Computed values

K2PdCdHgCl8 [Cm] by revPBE0 (remark: doubtful: it includes the strain energy of another functional's geometry) => energy of mixing from K2PdHg2Cl8 and K2PdCd2Cl8 in the C2/m structure 6.407 meV/atom